Calculated properties

orthorhombic sodium ferrate(VI) (Cmcm, No. 63), -2.4% biaxial strain in the (001) plane
functional: HSE
calculated band gap: 2.86 eV

nickelous bromide, freestanding sheet
functional: GGA-PBE
calculated band gap: 0.86 eV

monoclinic Ge8SSe4Te3 (Pm, No. 6), +4.5% uniaxial strain along [010]
functional: r²SCAN
calculated band gap: 0.68 eV

C40 VSi2 (P6222)
functional: GGA-PBEsol
calculated band gap: 0.00 eV
measured: band gap 0 eV (a metal, no gap)

tetragonal Ca5OS4 (I4/mmm, No. 139)
functional: PBE+D3
calculated band gap: 2.36 eV

B1 aluminium nitride
functional: HSE
calculated band gap: 6.12 eV
measured: AlN (phase not stated): band gap 6.2 eV (298 K, second group's measurement, ±0.1 eV, optical absorption)

BaMo2As2 (I4/mmm)
functional: optB88-vdW
calculated band gap: 0.00 eV

PtSnS4, freestanding sheet
functional: GGA-PBEsol
calculated band gap: 1.21 eV